Simulation summary

Crystal, Space group, System, Theory, Remark, Result
CoBe4, I4/m, "(100) face, non-spin-polarized", r²SCAN, -, E_surf 2.5 J/m2
MgInAlS4, I-4, -, r²SCAN+rVV10, -, volumetric mass density 2.95 g/cm3; decomposition energy (negative if stable) 34 meV/atom; cohesive energy (E_coh) 4.13 eV atom⁻¹
PaAs2, P4/nmm, -, r²SCAN+rVV10, -, hyperbolic window width ΔE 0.00 eV; C* 5; L* value 80; a* value -5; color coordinate b* 2; plasma energy (minimum over polarisation directions) 1.50 eV
Nd3TaO7, Cmcm, -, HSE06, 4f levels left out, computed smallest direct gap 4.93 eV